First-principles data

We ran GGA-PBEsol on Ca2PdPtAu2Al4 [Amm2] and found that its mean nearest-neighbour (NN) distance of palladium for a coordination number of 5 is 2.533 angstrom.